Simulation summary

InI2 in Pnna was studied in DFT (PBEsol), where its computed band gap equals 1.3 eV.